{"compound": "Mn3ZnB4", "space_group": "Pmmm", "method": "DFT-r2SCAN", "net moment [μB per atom]": 0.00}
{"compound": "TiB4O2N4", "space_group": "P-1", "method": "r²SCANh", "net moment [μB per atom]": 0.00}
{"compound": "BiBO3", "space_group": "P2_13", "method": "DFT-r2SCAN", "net moment [μB per atom]": 0.00}
{"compound": "Th2CsTe3", "space_group": "P6_3/mmc", "method": "DFT-r2SCAN", "net moment [μB per atom]": 0.00}
{"compound": "MnCs2Se2", "space_group": "Pccm", "method": "r²SCAN+rVV10", "net moment [μB per atom]": 0.00}
{"compound": "PbLu4Se3", "space_group": "Pm-3m", "method": "r²SCAN+rVV10", "net moment [μB per atom]": 0.00}
{"compound": "Ga3Mo2", "space_group": "P4/mbm", "method": "DFT-r2SCAN", "net moment [μB per atom]": 0.00}
{"compound": "Zn3CdO4", "space_group": "Pmn2_1", "method": "r²SCAN+rVV10", "net moment [μB per atom]": 0.00}
{"compound": "olivine-type Ca2GeS4", "method": "DFT-r2SCAN", "net moment [μB per atom]": 0.00}
{"compound": "Ga2Fe", "space_group": "P4/mmm", "method": "DFT-r2SCAN", "net moment [μB per atom]": 0.00}
{"compound": "MgAgAs-type SnAuSc", "method": "DFT-PBEsol", "net moment [μB per atom]": 0.00}
{"compound": "Zn2MgRb2Si2H10", "space_group": "P-1", "method": "DFT-r2SCAN", "net moment [μB per atom]": 0.00}
{"compound": "Cu19O10", "space_group": "P2/m", "method": "r²SCAN+U+rVV10", "net moment [μB per atom]": 0.00}
{"compound": "KScO2", "space_group": "R-3m", "method": "DFT-r2SCAN", "net moment [μB per atom]": 0.00}
{"compound": "BiSbS3", "space_group": "R3m", "method": "r²SCAN+rVV10", "net moment [μB per atom]": 0.00}
{"compound": "Ca2SrSiO5", "space_group": "R3m", "method": "DFT-r2SCAN", "net moment [μB per atom]": 0.00}
{"compound": "Sr8SiTe5Br2", "space_group": "I4/mmm", "method": "r²SCAN+rVV10", "net moment [μB per atom]": 0.00}
{"compound": "Zn5Cd2Cu2GeS10", "space_group": "Pmm2", "method": "r²SCAN+rVV10", "net moment [μB per atom]": 0.00}
{"compound": "HPO3", "space_group": "P2_1", "method": "r²SCAN+U+rVV10", "net moment [μB per atom]": 0.00}
{"compound": "Mo2NbCrO10", "space_group": "P2_1/m", "method": "r²SCAN+U", "net moment [μB per atom]": 0.00}
{"compound": "Cr3Al2CuS8", "space_group": "R3m", "method": "DFT-r2SCAN", "net moment [μB per atom]": 0.00}
{"compound": "WCu2O4", "space_group": "I-42d", "method": "r²SCAN+U+rVV10", "net moment [μB per atom]": 0.00}
{"compound": "Al16CdNi31Hf16", "space_group": "I-43m", "method": "DFT-PBEsol", "net moment [μB per atom]": 0.00}
{"compound": "Sr23HgZr4O32", "space_group": "Amm2", "method": "PBE0", "net moment [μB per atom]": 0.00}
{"compound": "Ti3ZnN2", "space_group": "P6_3/mmc", "method": "DFT-r2SCAN", "net moment [μB per atom]": 0.00}
{"compound": "AlLuSr2Li4SiN6", "space_group": "Cm", "method": "HSEsol", "net moment [μB per atom]": 0.00}
{"compound": "CoSbAs", "space_group": "P21/c", "method": "r²SCAN+rVV10", "net moment [μB per atom]": 0.00}
{"compound": "Rh14CsTe2", "space_group": "P4/mmm", "method": "r²SCAN+rVV10", "net moment [μB per atom]": 0.00}
{"compound": "Ba2Sc8ZrPd8Sb9S2", "space_group": "I-4m2", "method": "DFT-PBEsol", "net moment [μB per atom]": 0.00}
{"compound": "Al6IrNi6Si2", "space_group": "R3m", "method": "DFT-r2SCAN", "net moment [μB per atom]": 0.00}
{"compound": "Rh15OsAs8", "space_group": "P-42m", "method": "DFT-r2SCAN", "net moment [μB per atom]": 0.00}
{"compound": "Mo5OsLa4O24", "space_group": "P1", "method": "r²SCANh", "remark": "the magnetic order is undecided", "net moment [μB per atom]": 0.06}